r2SCAN+rVV10 gives NH₄K₅Zn₄Sn₅S₁₇ [I4̄m2, no. 119] a K 3p orbital occupancy per atom of 6.0, a centre of gravity of the occupied K 3p states with respect to the top of the valence band of -12.50 eV, a Zn 3d orbital occupancy per atom of 10, a centre of gravity of the occupied Zn 3d states with respect to the top of the valence band of -5.77 eV, a Sn 5s orbital occupancy per atom of 1.2 and a centre of gravity of the occupied Sn 5s states with respect to the top of the valence band of -8.14 eV. r2SCAN predicts that CrWN₂ [Amm2, no. 38] has a Cr 3d orbital occupancy per atom of 4.6, an E_F-referenced center of mass of the occupied Cr 3d partial DOS of -2.35 eV, a W 5d orbital occupancy per atom of 4.0, an E_F-referenced center of mass of the occupied W 5d partial DOS of -4.67 eV, a N 2p orbital occupancy per atom of 4.2 and an E_F-referenced center of mass of the occupied N 2p partial DOS of -5.52 eV. r2SCAN predicts that Ni₅AlSi₂ [Pbam, no. 55] has a Ni 3d orbital occupancy per atom of 8.9, an E_F-referenced center of mass of the occupied Ni 3d partial DOS of -2.44 eV, an Al 3p orbital occupancy per atom of 2.5, an E_F-referenced center of mass of the occupied Al 3p partial DOS of -5.16 eV, a Si 3p orbital occupancy per atom of 3.0 and an E_F-referenced center of mass of the occupied Si 3p partial DOS of -5.16 eV. r2SCAN+U predicts that NdTiO3 [Pnma] has a Nd 5d orbital occupancy per atom of 1.2, a centre of gravity of the occupied Nd 5d states with respect to the top of the valence band of -5.48 eV, a Ti 3d orbital occupancy per atom of 2.1, a centre of gravity of the occupied Ti 3d states with respect to the top of the valence band of -3.67 eV, an O 2p orbital occupancy per atom of 5.0 and a centre of gravity of the occupied O 2p states with respect to the top of the valence band of -4.95 eV.